Formula & Space group & Case & Functional & Remark & Result \\
\hline
BaAu2SnS4 & C2221 & vanadium-on-Sn substitution, 1 in 4 & r²SCANh & - & calculated max. energy gap near E_F 1.230 eV; calculated electronic gap between occupied and empty levels 1.230 eV; net spin magnetic moment per cell 1 μ_B; largest local spin magnetic moment μ_spin 1.052 μ_B \\
Rb2LaNb2O7Cl & P4/mmm & N substituting for O (6-fold site), 14.3% N & r2SCAN meta-GGA & - & calculated max. energy gap near E_F 0.350 eV \\
WMoAs2Br2 & P3m1 & - & HSE06+D3(BJ) & - & calculated max. energy gap near E_F 1.060 eV; calculated electronic gap between occupied and empty levels 1.060 eV \\
Mg2HgZn2Se5 & I-4m2 & As-on-Se substitution (AsSe) (next to 4 Mg), 1 in 25 & PBE0 & doubtful: the k-mesh, or the interpolation on it, may be too coarse & calculated max. energy gap near E_F 1.322 eV \\